DFT results

[PBEsol] MgNi₃ [P6₃/mmc]: net magnetic moment = 0.3 μB/atom
[PBEsol] Co₆FeMn₅ (010) surface [Cmmm], 11.9 Å thick layer: net magnetic moment = 2.1 μB/atom
[HSE06+D3(BJ)] Cl₃V [C2/m], sheet, number of layers: 1: net magnetic moment = 0.5 μB/atom
[PBEsol+SOC] CrRh₃ [P6₃/mmc] (remark: doubtful): net magnetic moment = 0.2 μB/atom